Calculated properties

* Pbcn ZrO2 (010) slab in vacuum (8 cation layers), indexing cell: 5.0 × 5.6 × 5.2 Å, adsorbates: none: r2SCAN+rVV10 (remark: not checked against measurements; the Pbcn crystal isn't quite a minimum; it may have no barrier to the lower form; only metastable) surface energy (mean of both faces) 2.83 J/m2, energy relative to the bulk monoclinic (P21/c) phase 718.1 meV per cation, energy above the lowest structure found for this film 314 meV per cation